Task: estimate the the RPA on formation and cohesion (on r2SCAN's orbitals) result for HfTiRu2 (space group P4/mmm).
Answer: cohesive energy by the RPA 6.80 eV per atom